DFT results

Crystal  Space group  Functional  Density of states within about 0.2 eV of the Fermi level [states/eV per atom]
tungsten vanadium silicide (WVSi2)  Pmm2  PW91  0.635